1. a-InGaZnO (In:Ga:Zn = 5:1:3), O atom (bonded to 4 In; 3.09 Å from the defect) at interstitial H (charge +1; as a hydroxyl; nearest metals Zn at 2.2 Å, Ga at 2.5 Å, In at 2.7 Å, In at 2.7 Å and In at 2.7 Å): LAK on r2SCAN geometries (remark: such values missed their lab check; a learned potential made the glass; the structure isn't a minimum in HSE06; the sign means little, as η is near 1) quadrupole coupling C_Q of ¹⁷O 2.19 MHz
2. amorphous In-Ga-Zn oxide (In:Ga:Zn = 1:1:2), In atom (bonded to 6 O at 2.06 to 2.49 Å), defect-free, quenched sample 2: r2SCAN with semicore states (remark: such values missed their lab check, which had only other elements; a learned potential made the glass) quadrupole coupling C_Q of ¹¹⁵In 417 MHz
3. molybdenum monophosphide [P-6m2, no. 187], freestanding 1.43 nm (0001) film, 9 atomic layers, symmetric Mo termination: PBEsol on rescaled r2SCAN geometries density of states at the Fermi level 0.633 states/(eV atom)
4. bimolecular gas-phase O-transfer step from WOCl4 + CO to WCl4 + CO2: PW6B95-D3(BJ)//ωB97X-D3(BJ) (remark: the same calculation in ωB97M-V missed its lab check on transition metals' reaction enthalpies; strong spin-orbit coupling is left out) reaction enthalpy at 298 K 17.5 kJ/mol